Simulation summary

Task: estimate the HSE06 result for Na3Ba3AsSb2 (P-62m).
Answer: computed smallest direct gap 1.238 eV